Calculated properties

[DFT-LDA] stannous selenide (SnSe) [P3m1], +2.4% (0001) biaxial strain, out-of-plane dimension fixed (remark: doubtful: it relaxed to a cell whose proportions differ from the given one's by over 8%): lowest optical phonon at the zone centre (negative if imaginary) = 134.2 cm⁻¹
[PBEsol+D3(BJ)] K2GaH5 [P4/mmm], on the lattice of K2AlH5: lowest optical phonon at the zone centre (negative if imaginary) = 95.28 cm⁻¹
[SevenNet-l3i5 (machine-learned potential)] Au3Pt [C2/m], (001) biaxial strain, ε = -1.2%: lowest optical phonon at the zone centre (negative if imaginary) = 56.87 cm⁻¹
[DFT (PBEsol)] Al4Cu2NiRu [Pmmm]: lowest optical phonon at the zone centre (negative if imaginary) = 106.6 cm⁻¹, electron-phonon coupling constant λ = 0.350, electrons' mean free path at 300 K = 12.23 nm